Q: What does a mean-field microkinetic model on r²SCAN+rVV10//rev-vdW-DF2 (worse than guessing on published processes) give for thermal ALD of Ir on Ir(111) using IrCl(CO)3 and H2O (doses: 10 Pa for 2 s then 100 Pa for 10 s, with 5 s purges) (remark: this model missed its lab check; the model has no sink for the precursor's carbon, so any that stays limits growth; self-limited growth; growth that counts as self-limited may still rise with the dose)?
A: The net GPC (Ir, 300 °C) is 12 atoms/nm².

Task: estimate the a mean-field microkinetic model on optB88-vdW//rev-vdW-DF2 (worse than guessing on published processes) result for IrSi growth on Si-terminated IrSi(011) (unit cell with b < a < c) by thermal ALD with Ir(CH2CHCH2)(CO)3 dosed first and SiH3Cl second (doses: 10 Pa for 2 s then 100 Pa for 10 s, with 5 s purges) (remark: this model missed its lab check; growth from the precursor alone may be false; the model has no sink for the precursor's carbon, so any that stays limits growth; some by-products' volatility is assumed; unlimited, CVD-like growth from an endless supply of gas, off the film's composition, with solid C favoured; the amount may depend on the film's assumed reach).
Answer: net GPC (Ir, 300 °C) 20 atoms/nm² and net GPC (Si, 300 °C) 34 atoms/nm²